First-principles data

According to HSE06@PBE, the (100) surface of HfZrS4 (space group I-4m2) (5.1 Å film) has a CBM depth below vacuum of 4.48 eV.
At the r²SCAN level, ordered Cd<sub>0.5</sub>Hg<sub>0.5</sub>S<sub>0.5</sub>Se<sub>0.5</sub>(11-20) (space group R3m) (6.5 Å thick) shows a CBM depth below vacuum of 4.29 eV.
At the HSE06@PBE level, the point defect Se<sub>Te</sub> (next to 2 Bi and 1 Sb) in a sheet of BiSbTe<sub>3</sub> (1 out of 12) (remark: doubtful) shows a CBM depth below vacuum of 4.34 eV.
At the r2SCAN+rVV10 level, WZ indium phosphide(10-10) (14.6 Å thick) shows a CBM depth below vacuum of 4.23 eV. As measured, InP (cubic, F-43m) has an electron affinity of 4.4 eV.
At the HSE06@PBE level, ordered Si<sub>0.5</sub>Ge<sub>0.5</sub>(010) (space group Imm2) (5.9 Å layer with hydrogen surface passivation) shows a CBM depth below vacuum of 2.95 eV.
According to PBE0@PBE, the (11-20) surface of SrMg2N2 (space group P-3m1) (3.6 Å film) has a CBM depth below vacuum of 2.13 eV.
According to GGA-PBE, a 2D form of boron phosphide has a CBM depth below vacuum of 4.22 eV.
At the PBEsol+D3(BJ) level, the (11-20) surface of InBPAs (space group P3m1) (3.7 Å film) shows a CBM depth below vacuum of 4.37 eV.
At the HSE06@PBE level, the (110) surface of LiI (space group Fm-3m) (12.8 Å film) shows a CBM depth below vacuum of 1.90 eV. As measured, LiI (Fm-3m) has an electron affinity of 1.4 eV.
At the GGA-PBE level, alpha-quartz silica(0001) (space group P3<sub>2</sub>21) (9.1 Å thick) shows a CBM depth below vacuum of 4.47 eV. In the lab, SiO2 (amorphous) shows an electron affinity of 0.9 eV (298 K).
At the WC level, a film, in (001) orientation, of ordered Hf<sub>0.5</sub>Ti<sub>0.5</sub>O<sub>2</sub> (ca. 7 Å thick, in the ordered crystal's own setting, outermost O sites occupied by Se) shows a CBM depth below vacuum of 4.69 eV.
At the r²SCAN level, a 2D form of ordered In<sub>0.5</sub>Ga<sub>0.5</sub>Se (space group R3m) (2L) (remark: doubtful) shows a CBM depth below vacuum of 4.68 eV.